Computed values

Crystal; System; Functional; Remark; Result
Si2N2O with an amorphous structure; reaction Si-N + H2 → Si-H + H-N of one molecule with one Si-N bond, one typical site, r(Si–N) = 1.73 Å, CN of attacked Si = 1 O + 3 N, CN of leaving N = 3 Si, θ(Si–N–Si) = 86°, 119° from the reacting bond; r2SCAN+rVV10; "barely checked against measurements; a learned potential made the glass; other bonds change too; probably about 0.2 eV too low, to judge by coupled cluster on molecules; the highest of 3 saddles; the attacked bond doesn't fully break"; "ΔE‡ (relative to the separated gas molecule and glass) 2.78 eV; transition-state energy above the molecule's lowest state beside the bond 1.88 eV"
AlN (wurtzite), Sc content 41.7% of cation sites; film orientation (0001), +1% biaxial strain, single quasi-random Al28Sc20N48 supercell, mono-domain; r2SCAN+rVV10; "not checked against measurements; functionals disagree widely"; e33 piezoelectric coefficient 3.39 C m⁻²
O at an interstitial site in amorphous In-Ga-Zn oxide (In:Ga:Zn = 2:1:1 at. ratio); at a site where it rests at charge 0 as a peroxide ion, with O bonded to In at 2.25 Å, In at 2.38 Å, In at 2.43 Å, and O bonded to In at 2.27 Å, Ga at 2.34 Å, In at 2.47 Å, Fermi level at the conduction band minimum, against ½O2; HSE06; "a learned potential made the glass; not checked against measurements, and a related check on crystals missed; one site in one model"; formation energy in charge state 0 0.75 eV
Ir2 cluster on a (101)-oriented α-cristobalite SiO2 substrate with a surface density of 4.9 Si-H/nm²; energetically lowest form found, including reactive binding to the surface; rev-vdW-DF2; "the same calculation in r2SCAN+rVV10 missed its lab check; may include a change of the surface itself; it reacts with the surface, and a lower structure may well be missing"; −E_form per atom of the adsorbed cluster, relative to isolated adatoms (positive = stable) 1.29 eV